the aqueous cleavage of the Mo-O bond of MoO2(OH)-OMoO2OH (a cluster model of MoO3) by H2SO4, 3 further explicit waters, etchant at 1 mol/L, its parts already together, a path on which the metal first binds the new group by r²SCAN-D4/SMD//B3LYP-D4 (remark: this method missed its lab check; includes the metal's uptake of water; the metal may hold too few waters; forms with a further bridge, which can be much lower, were left out) -> ΔG<sub>RC</sub> relative to isolated reactants (T = 25 °C) 2.7 kJ mol⁻¹, ΔG of TS1 for Mo-O bond formation at 25 °C with respect to the separate reactants 30.2 kJ mol⁻¹, ΔG(separated reactants → intermediate) at 25 °C, with the bond still intact and a new ligand other than water on the metal -11.2 kJ mol⁻¹, Gibbs free energy of the product complex relative to the separated reactants at 25 °C 30.7 kJ mol⁻¹
low-density non-crystalline InGaZnO<sub>4</sub> (mass density 5.53 g/cm³), In atom (bonded to 6 O; 3.79 Å from the defect) at an O vacancy (charge 0; the missing O was bonded to 1 In, 1 Ga and 1 Zn; nearest metals Zn at 2.2 Å, In at 2.2 Å, Ga at 2.6 Å, Zn at 3.2 Å and Zn at 3.3 Å) by LAK on r²SCAN geometries (remark: such values missed their lab check, which had only other elements; a learned potential made the glass; it may ionize in a larger cell; the sign means little, as η is near 1) -> C_Q (e²qQ/h) of ¹¹⁵In 227 MHz
amorphous In-Zn oxide (In:Zn = 1:2), O atom (bonded to 1 In and 3 Zn; 2.49 Å from the defect) at an O vacancy holding one H (charge -1; as H on metal; the missing O was bonded to 1 In and 3 Zn; nearest metals In at 1.9 Å, Zn at 1.9 Å, Zn at 2.3 Å, Zn at 2.4 Å and Zn at 3.6 Å) by HSE06 on r²SCAN geometries (remark: such values missed their lab check; a learned potential made the glass; it may ionize in a larger cell; metals trap two of the electrons, and in HSE06 such forms are almost never as stable as charge +1) -> oxygen-17 quadrupolar coupling C_Q -0.72 MHz
reaction Rh(acac)(cod)* → Rh(cyclo[CH2CH2CHCHCH2CHCHCH])(acac)* + H* on Rh(111) precovered with 5.1 H per nm², 1.57 nm² cell, acac: acetylacetonate, cod: 1,5-cyclooctadiene by optB88-vdW//rev-vdW-DF2 (remark: the same calculation in rev-vdW-DF2 missed its lab check on clean surfaces' barriers; it binds differently on the clean surface) -> transition-state destabilisation relative to the clean surface, both energies referenced to the gas (positive = less stable) 0.20 eV
Cu-decorated Σ9 (221)[1-10] symmetric tilt grain boundary in fcc Al, 1.04 solute atoms/nm² by r2SCAN (remark: this method missed its lab check) -> ΔE<sub>seg</sub> of the lowest-energy segregation site vs. the most stable bulk Al site (negative = favourable) -0.36 eV
wurtzite gallium mononitride in P6<sub>3</sub>mc, gallium vacancy paired with a fluorine dopant on a nitrogen site, charge +1, spin 1, about Cs symmetry, nucleus: F with 3 Ga at 2.08 to 2.11 Å, part of the defect, 3.6 Å from the atom with the most spin by PBEsol on HSE06 geometries (remark: the ground state is unsure) -> spin-up minus spin-down electron count in the atom's Voronoi cell 0.001 electrons
MoBr<sub>4</sub> on Si-terminated tetragonal MoSi<sub>2</sub>(112) by rev-vdW-DF2 -> shortest interfacial Mo–Si bond, adsorbate Mo to surface Si 2.45 angstrom, nearest-neighbor distance from adsorbate Mo to surface Mo 3.13 angstrom, shortest interfacial Br–Si bond, adsorbate Br to surface Si 2.42 angstrom, maximum Mo-Br bond length within the adsorbate 2.73 angstrom
layered hexagonal (held flat) Al0.83Sc0.17N with Lu on 12.5% of the cation sites, stress-free, one quasi-random Al34Sc8Lu6N48 cell by HSE06 on r²SCAN+rVV10 geometries (remark: not checked against measurements) -> E − E<sub>wz</sub> 124.1 meV per formula unit